Simulation summary

PBE+D3(BJ) gives the (11-20) surface of HgZnTe2 (R3m) (6.7 Å film) a conduction band minimum below the vacuum level of 3.9 eV. DFT (PBE) predicts that a (010)-oriented surface of brookite titania (film thickness 9.3 Å) has a conduction band minimum below the vacuum level of 5.2 eV. When TiO2 (phase not stated) is measured, the electron affinity is 3.9 eV.